Task: estimate the DFT-PBE result for trigonal ScCu2GaO4 (P-3m1).
Answer: crystal density 5.192 g/cm^3, nearest-neighbor distance averaged over all atoms 1.906 Å, lattice parameter a 3.134 Å, lattice constant c 11.50 Å and Ga-site bond length averaged over the 6 nearest neighbours 2.057 Å

Task: estimate the DFT-PBE result for tetragonal SrTiRu2Si2 (P4mm).
Answer: crystal density 5.357 g/cm^3, nearest-neighbor distance averaged over all atoms 2.589 Å, lattice parameter a 4.115 Å, lattice constant c 7.207 Å and Ti-site bond length averaged over the 9 nearest neighbours 2.765 Å

Task: estimate the DFT-PBEsol result for Mn2AlB (Pmn21).
Answer: crystal density 5.679 g/cm^3, nearest-neighbor distance averaged over all atoms 2.091 Å, lattice parameter a 2.803 Å, unit-cell parameter b 6.492 Å, lattice constant c 4.745 Å and Al-site bond length averaged over the 9 nearest neighbours 2.454 Å

Task: estimate the DFT-r2SCAN result for KBiSn2O6 (P4/mmm).
Answer: crystal density 7.248 g/cm^3, nearest-neighbor distance averaged over all atoms 2.181 Å, lattice parameter a 4.056 Å, lattice constant c 8.098 Å and Sn-site bond length averaged over the 6 nearest neighbours 2.039 Å

Q: What does DFT-PBEsol give for hexagonal BaAlGaO3F2 (P-62c)?
A: The crystal density is 5.115 g/cm^3, the nearest-neighbor distance averaged over all atoms is 1.941 Å, the lattice parameter a is 5.407 Å, the lattice constant c is 8.206 Å and the Ga-site bond length averaged over the 3 nearest neighbours is 1.812 Å.

Q: What does DFT-PBE give for tetragonal CaVS3 (P4mm) (ferromagnetic (100) planes stacked antiferromagnetically)?
A: The crystal density is 2.888 g/cm^3 and the nearest-neighbor distance averaged over all atoms is 2.407 Å.

Task: estimate the DFT-PBEsol result for tetragonal ordered Ga0.8Al0.2Sb (I-4).
Answer: crystal density 5.286 g/cm^3, nearest-neighbor distance averaged over all atoms 2.650 Å, lattice parameter a 9.686 Å, lattice constant c 6.126 Å and Sb-site bond length averaged over the 4 nearest neighbours 2.653 Å

Q: What does DFT-PBEsol give for monoclinic Hf2Ta3O10 (C2/m)?
A: The crystal density is 11.42 g/cm^3, the nearest-neighbor distance averaged over all atoms is 2.110 Å, the lattice parameter a is 11.11 Å, the unit-cell parameter b is 4.969 Å, the lattice constant c is 7.841 Å and the β (conventional cell) is 134.6 °.